Computed values

## PtPdS4, sheet
PBE results
remark: doubtful
hole mass (harmonic mean over directions): 0.900 m_e